DFT results

Compound  Space group  System  Theory  Remark  Cell volume per atom [Å^3/atom]
MnFe5GeGa  Amm2  -  HSE  doubtful  13.5
HfSc2Pt2Ag3  Amm2, orthorhombic  under 5 GPa pressure  MACE-MPA-0 (machine-learned potential)  -  18.4
Li2O8IBr  I-4m2, tetragonal  -  HSE  -  13.8
VNi6Si  P4/mmm  +1.6% uniaxial strain along [100]  r²SCAN  -  10.7
CaTiIrAl  P4/nmm, tetragonal  -  r²SCAN  -  17.3
Nb4GaC2  R-3m, rhombohedral  uniaxially strained by -1% along [11-20]  r²SCAN  -  14.3
InGa7Se5S3  P3m1, trigonal  biaxially strained by -3% in the (0001) plane  PET-MAD-S 1.6+D3(BJ) (machine-learned potential)  -  22.7
ZrNi4Au4  I4/mmm, tetragonal  -  PET-OMat-S (machine-learned potential)  -  15.1